Simulation summary

| compound | case | method | remark | energy of the transition state less that on the clean surface, both relative to the gas [eV] |
|---|---|---|---|---|
| the reaction CH3CH2OH* → CH2CH2OH* + H* on Ru(0001) precovered with 2.0 CH2CHCHCH2 per nm² | 1.02 nm² cell | r2SCAN+rVV10//rev-vdW-DF2 | the same calculation in rev-vdW-DF2 missed its lab check on clean surfaces' barriers; it binds differently on the clean surface | 0.47 |